Crystal	Case	Theory	Result
gaseous ZrF3(NMe2)⁺	doublet, cation of: (dimethylamido)trifluorozirconium	ωB97X-D3(BJ)	distance from the zirconium centre to a ligand fluorine atom 1.871 Å; d(Zr–N) 2.221 Å; narrowest F–Zr–F angle 113 degrees; widest F–Zr–F angle 115 degrees; smallest fluorine–zirconium–nitrogen angle 103 degrees; widest F–Zr–N angle 104 degrees
ZrF4 + N2H4 → Zr(NH2NH)F3 + HF (gas-phase protonolysis)	-	ωB97X-D3(BJ)	reacting Zr-F bond length in reactant 1 1.90 Å; Mayer bond order of the reacting Zr-F bond in the first reactant 0.92; q_Hirshfeld(Zr) in the first reactant 1.06 e; second reactant's reacting H–N bond length 1.02 Å; Mayer bond order of the second reactant's reacting hydrogen–nitrogen bond 0.99
the gas-phase silylation ZrF4 + Si2H6 → Zr(SiH3)F3 + SiH3F	-	ωB97X-D3(BJ)	reacting Zr-F bond length in reactant 1 1.90 Å; Mayer bond order of the reacting Zr-F bond in the first reactant 0.92; q_Hirshfeld(Zr) in the first reactant 1.06 e; length of the reacting Si–Si bond in the second reactant 2.33 Å; Mayer bond order of the reacting Si–Si bond in the second reactant 0.95; Hirshfeld atomic charge of Si at the reaction center in reactant 2 0.2 e
gaseous ZrF4(PMe3)	-	PBE0-D3(BJ)	r(Zr-F) between the central atom and the ligand 1.915 Å; r(Zr-P) between the central atom and the ligand 2.873 Å; partial charge on the central Zr from IAO population analysis 1.85 e; atoms-in-molecules (AIM) charge of the central Zr atom 2.75 e